optB88-vdW run on RuBiPb in Fdd2 (remark: doubtful: it includes the strain energy of another functional's geometry) finished: enthalpy of mixing ΔH_mix from the Pnnm end members RuBi2 and RuPb2 = 42.92 meV/atom
PET-MAD-S 1.6 (machine-learned potential) run on Ru2BiPb3 in C2/m (remark: doubtful: the cell and its end members may not have kept one structure) finished: enthalpy of mixing ΔH_mix from the Pnnm end members RuBi2 and RuPb2 = 38.79 meV/atom